compound & case & method & remark & principal ¹¹B hyperfine coupling constant of smallest magnitude [MHz] & principal ¹¹B hyperfine coupling constant with the second-largest absolute value [MHz] & largest-magnitude principal value of the ¹¹B hyperfine tensor [MHz] & core spin-polarisation contribution to the ¹¹B Fermi contact term [MHz] \\
\hline
c-boron nitride & Cu on the B site, charge +1, spin 3/2, about Td symmetry, nucleus: B with 4 N at 1.55 to 1.56 Å, 5.13 Å from the atom with the most spin, mean of 12 alike & HSE06 & in a test radical the isotropic part was over 25% off the all-electron value & -0.15 & -0.22 & 0.70 & -0.13 \\